First-principles data

formula	case	functional	remark	result
aq. H2SO5 oxidation of GeH3-SiH3 (Ge-Si bond, SiGe cluster model)	concerted oxidation pathway, 3 extra explicit waters, 1 mol L⁻¹ pre-associated etchant	ωB97M-V/C-PCM//B3LYP-D4	this method missed its lab check; the change with temperature is unreliable; ωB97M-V's barriers for Ge and SiGe are far above those from measured etch rates	log₁₀(k_TST/s⁻¹) per bond (80 °C, [preassociated etchant] = 1 M) -10.9; log₁₀(k_TST/s⁻¹) per bond (130 °C, [preassociated etchant] = 1 M) -9.0
cleavage of the Si–O bond by aqueous OH⁻ in the Si(OSiH3)(OH)2-OSiH3 cluster model of SiO2	1 extra explicit H2O, etchant concentration 1 mol/L, stepwise via adduct	DLPNO-CCSD(T)/CBS//B3LYP-D4 plus ωB97M-V/SMD solvation	this method missed its lab check; the change with temperature is unreliable; with so few waters the barrier may be far off	log10 of the pseudo-first-order Eyring rate constant per bond in s⁻¹ at 80 °C and 1 mol/L etchant 4.3
Si-N bond-breaking reaction in wet etching of silicon nitride (modeled as a Si(NHSiH3)F2-NHSiH3 cluster) by aqueous OH⁻ with N(CH3)4⁺	3 extra explicit H2O, [preassociated etchant] = 1 M, associative mechanism	LC-ωPBE-D3(BJ)/SMD//B3LYP-D4	this method missed its lab check; the change with temperature is unreliable; ωB97M-V's Si-N barriers are far below those from measured etch rates	log₁₀(k_TST/s⁻¹) per bond (80 °C, [preassociated etchant] = 1 M) 5.6
aqueous Al(OH)2(H2O)-NHAl(OH)2(H2O) + HBr reaction (Al–N cleavage, AlN cluster model)	reactants plus 3 explicit H2O, preformed etchant complex conc. 1 M, incoming group attaches to the metal first	LC-ωPBE-D3(BJ)/SMD//B3LYP-D4	this method missed its lab check; the change with temperature is unreliable; the metal has fewer neighbors than in many solids, so may react far more easily than its film; the metal may hold too few waters; ωB97M-V's barriers on metals are below measured ones; forms with a further bridge, which can be much lower, were left out	log₁₀(k_TST/s⁻¹) per bond (80 °C, [preassociated etchant] = 1 M) 1.1
wet-etch reaction in which liquid water breaks the Si-Si bond of silicon modeled as a SiH(SiH3)2-SiH3 cluster	no extra explicit waters, [etchant] = 1 mol/L, direct path with no adduct formed	r2SCAN-D4/SMD//B3LYP-D4	this method missed its lab check; the change with temperature is unreliable	log10 of the per-bond transition state theory rate in s⁻¹ at 80 °C in pure H2O -14.5; log10 of the per-bond transition state theory rate in s⁻¹ at 160 °C in pure H2O -10.2
cleavage of the Si–Ge bond by aqueous HF2⁻ in the Si(OH)3-Ge(GeH3)3 cluster model of SiGe	with 3 extra explicit water molecules and 1 M etchant, via an associative route	PBE0-D3(BJ)/SMD//B3LYP-D4	this method missed its lab check; the change with temperature is unreliable; ωB97M-V's barriers for Ge and SiGe are far above those from measured etch rates	log10 of the pseudo-first-order Eyring rate constant per bond in s⁻¹ at 80 °C and 1 mol/L etchant 3.0
Si-O bond breaking by HF + H3O⁺ (aqueous, SiO_xN_y cluster model Si(OH)3-OSi(NH2)3)	3 extra explicit H2O, [preassociated etchant] = 1 M, associative mechanism	ωB97M-V/C-PCM//B3LYP-D4	this method missed its lab check; the change with temperature is unreliable	log₁₀(k_TST/s⁻¹) per bond (80 °C, [preassociated etchant] = 1 M) 8.0
the aqueous cleavage of the Ta-O bond of TaO(OH)2-OTaO(OH)2 (a cluster model of Ta2O5) by H3PO4	4 further explicit waters, etchant at 1 mol/L, a path on which the metal first binds the new group	r2SCAN-D4/SMD//B3LYP-D4	this method missed its lab check; the change with temperature is unreliable; the metal has fewer neighbors than in many solids, so may react far more easily than its film; the metal may hold too few waters; ωB97M-V's barriers on metals are below measured ones; forms with a further bridge, which can be much lower, were left out	log10 of the pseudo-first-order Eyring rate constant per bond in s⁻¹ at 80 °C and 1 mol/L etchant 3.5; log10 of the pseudo-first-order Eyring rate constant per bond in s⁻¹ at 160 °C and 1 mol/L etchant 5.1
HO2⁻-mediated Ge–Ge bond oxidation of the Ge model cluster Ge(OH)2F–GeH3 in water	with 3 extra water molecules treated explicitly, 1 mol L⁻¹ etchant, oxidation via a multistep mechanism	ωB97M-V/C-PCM//B3LYP-D4	this method missed its lab check; the change with temperature is unreliable; probably too high, as this functional overestimates saddles with a long O-O bond; ωB97M-V's barriers for Ge and SiGe are far above those from measured etch rates	log10 of the pseudo-first-order Eyring rate constant per bond in s⁻¹ at 80 °C and 1 mol/L etchant 0.6
the aqueous cleavage of the Si-O bond of SiF3-OAl(OH)2(H2O) (a cluster model of a silicate of Al) by water (helped by H3PO4)	3 further explicit waters, etchant at 1 mol/L, associative path	LC-ωPBE-D3(BJ)/SMD//B3LYP-D4	this method missed its lab check; the change with temperature is unreliable; the metal has fewer neighbors than in many solids, so may react far more easily than its film; the metal may hold too few waters; forms with a further bridge, which can be much lower, were left out	log10 of the pseudo-first-order Eyring rate constant per bond in s⁻¹ at 80 °C and 1 mol/L etchant 5.5; log10 of the pseudo-first-order Eyring rate constant per bond in s⁻¹ at 160 °C and 1 mol/L etchant 6.5
cleavage of the Si–O bond by aqueous OH⁻ in the SiF3-OSiH3 cluster model of SiO2	with 4 extra explicit water molecules and 1 M etchant, via an associative route	r2SCAN-D4/SMD//B3LYP-D4	this method missed its lab check; the change with temperature is unreliable	log10 of the pseudo-first-order Eyring rate constant per bond in s⁻¹ at 80 °C and 1 mol/L etchant 4.3
the aqueous cleavage of the Ge-O bond of Ge(OH)F2-OSiH3 (a cluster model of SiGe's oxide) by OH⁻	3 further explicit waters, etchant at 1 mol/L, associative path	r2SCAN-D4/SMD//B3LYP-D4	this method missed its lab check; the change with temperature is unreliable	log10 of the pseudo-first-order Eyring rate constant per bond in s⁻¹ at 80 °C and 1 mol/L etchant 6.4
Zr(OH)3-NHZr(OH)3 + H2O2 reaction (aq, Zr–N cleavage, O–O retained, cluster model of oxidized Zr nitride surface)	3 additional explicit waters, etchant concentration 1 mol/L, via initial coordination of the entering group to the metal	r2SCAN-D4/SMD//B3LYP-D4	this method missed its lab check; the change with temperature is unreliable; the metal has fewer neighbors than in many solids, so may react far more easily than its film; the metal may hold too few waters; ωB97M-V's barriers on metals are below measured ones; forms with a further bridge, which can be much lower, were left out	log10 of the pseudo-first-order Eyring rate constant per bond in s⁻¹ at 80 °C and 1 mol/L etchant 5.1
cleavage of the Ge–Si bond by aqueous HF2⁻ in the GeH2(SiH3)-SiH3 cluster model of SiGe	with 1 more explicit water and 1 M etchant, direct path bypassing any adduct	r2SCAN-D4/SMD//B3LYP-D4	this method missed its lab check; the change with temperature is unreliable; with so few waters the barrier may be far off; ωB97M-V's barriers for Ge and SiGe are far above those from measured etch rates	log10 of the pseudo-first-order Eyring rate constant per bond in s⁻¹ at 80 °C and 1 mol/L etchant -10.8
aqueous Si-H bond oxidation of SiH3-H by H2O2 (with HF)	concerted oxidation pathway, 3 extra explicit waters, 1 mol L⁻¹ pre-associated etchant	ωB97M-V/C-PCM//B3LYP-D4	this method missed its lab check; the change with temperature is unreliable	log₁₀(k_TST/s⁻¹) per bond (80 °C, [preassociated etchant] = 1 M) -9.5
splitting of the silicon–hydrogen bond of SiH(SiH3)2–H (a cluster mimicking silicon) by HF dissolved in water	with 6 extra explicit water molecules and 1 M etchant, via an associative route	r2SCAN-D4/SMD//B3LYP-D4	this method missed its lab check; the change with temperature is unreliable	log10 of the pseudo-first-order Eyring rate constant per bond in s⁻¹ at 80 °C and 1 mol/L etchant 0.0